{"formula": "ordered Ga₀.₈₇₅Al₀.₁₂₅Te₀.₂₅Se₀.₇₅", "sg": "P3m1, No. 156", "case": "substitutional arsenic on the selenium site (As_Se) (site 5 of 6), substituted fraction x = 1/18", "xc": "r2SCAN+D3(BJ)", "lattice constant a [Å]": 3.846, "lattice constant c [Å]": 32.16, "mean distance from the doped site to its 3 nearest neighbours [Å]": 2.412, "change in volume per atom [%]": -0.904}